Calculated properties

crystal, space group, method, remark, result
Fe15Ir, Pm-3m, r2SCAN, -, "bare plasma frequency ωpl 5.17 eV; vF,rms 4.06 ×10⁵ m/s; bulk resistivity × electron mean free path 9.40 ×10⁻¹⁶ Ω m²; charge-current spin polarization Pj 30 %"
KAg2Br4, C2/c, r2SCAN+rVV10, -, Fermi-level density of states 0.68 per eV per atom
CaLu2, "Fd-3m, No. 227", r2SCAN, -, Lu–Lu nearest-neighbor distance 3.32 Å; nearest-neighbour Ca–Lu distance 3.90 Å
Rb6Br2Cl3F, "C2/m, No. 12", r2SCAN+rVV10, -, ΔHf -2.24 eV/atom
ScPt2Al4, "Pnma, No. 62", r2SCAN, -, Fermi-level DOS including spin-orbit effects 0.43 per eV per atom; cohesive energy with SOC 5.08 eV/atom
La6NSe3S2, C2/m, r2SCAN+rVV10, -, reflectance trough wavelength 540 nm; dip reflectance 10 %
Ti4CrMn5, "P4/mmm, No. 123", r2SCAN, -, volume-normalized absorption cross section of a small nanosphere in water (400–700 nm) 13 μm²/μm³; volume-normalized absorption cross section of a small nanosphere in water (700–1350 nm) 6.4 μm²/μm³
FeIn2TiO6, "P1, No. 1", r2SCAN+U, -, elastic tensor component C45 -8.1 GPa; elastic tensor component C46 9.0 GPa; elastic tensor component C56 -10.0 GPa
NbV2Pd6, C2/m, r2SCAN, -, Nb 4d PDOS at EF (states/eV/Nb atom) 0.72; V 3d PDOS at EF (states/eV/V atom) 0.75; Pd 4d PDOS at EF (states/eV/Pd atom) 0.13
ScNbPd14, P4/mmm, r2SCAN, -, "Sc 3d PDOS per atom integrated over occupied states 1.7; scandium 3d band centre (filled states only, Fermi level at zero) -2.77 eV; Nb 4d PDOS per atom integrated over occupied states 3.8; niobium 4d band centre (filled states only, Fermi level at zero) -3.27 eV; Pd 4d PDOS per atom integrated over occupied states 9.3; palladium 4d band centre (filled states only, Fermi level at zero) -2.70 eV"
Na5Er4Si4O16F, "I-4, No. 82", HSE06, 4f levels left out, calculated smallest direct gap 6.79 eV
Na3LiZr2Se6, "C2/m, No. 12", r2SCAN, -, energy offset between the first and second valence bands 0.00 eV
CaAl5, "P6/mmm, No. 191", r2SCAN, -, L* 88; a* -1; CIELAB b* -2; chroma (C*ab) 3
Cs2KNbPo4, "I-42m, No. 121", r2SCAN+rVV10, -, average volume per atom 45.8 Å3/atom
PbGa2NpBr8, "P2/m, No. 10", r2SCAN+rVV10, -, ΔHf -1.08 eV/atom
Y4Rh2Ga, "R-3m, No. 166", r2SCAN, -, "Y 4d PDOS per atom integrated over occupied states 2.0; yttrium 4d band centre (filled states only, Fermi level at zero) -1.97 eV; Rh 4d PDOS per atom integrated over occupied states 8.4; rhodium 4d band centre (filled states only, Fermi level at zero) -2.43 eV; Ga 4s PDOS per atom integrated over occupied states 1.2; gallium 4s band centre (filled states only, Fermi level at zero) -6.32 eV"
Zn2Fe(PO4)2·4H2O, "P21/c, No. 14", r2SCAN+U, -, ratio of bulk modulus to shear modulus 2.29; longitudinal sound velocity vL 5.35 km/s; transverse elastic wave velocity vt 2.81 km/s; mean acoustic wave velocity 3.14 km/s; ΘD 442 K; minimum lattice contribution to the thermal conductivity 1.4 W m⁻¹ K⁻¹
Cr2FeCo9, "P4/mmm, No. 123", r2SCAN, -, Co–Co nearest-neighbor distance 2.50 Å; nearest-neighbour Cr–Co distance 2.50 Å; nearest-neighbour Fe–Co distance 2.50 Å
ScGaAl, "Immm, No. 71", r2SCAN, -, average QTAIM atomic volume of Sc 12.1 Å3; average QTAIM atomic volume of Ga 24.9 Å3; average QTAIM atomic volume of Al 16.3 Å3
NiFe(PO4)2, "R3, No. 146", HSE06, -, calculated smallest direct gap 1.22 eV
Hf2Ni, "C2/m, No. 12", r2SCAN, -, ΔHf -0.30 eV/atom
K2Ga2As2O7, "P-3m1, No. 164", r2SCAN, -, m*_DOS (electrons) 3.0 m_0; 300 K effective density of conduction-band states NC 1.3e+20 per cm³; energy difference between the first and second conduction bands 0.69 eV; mh* 4.4 m_0; hole DOS effective mass 12 m_0; Nv at 300 K 9.9e+20 per cm³
Sr2Ir3O8, "C2/m, No. 12", r2SCAN, -, electron effective mass along [010] 1.6 m_0; me* at 2° from c 2.3 m_0; electron effective mass at 2° from the normal to the bc plane 24 m_0
KBaRhF6, "F-43m, No. 216", r2SCAN, -, average volume per atom 15.0 Å3/atom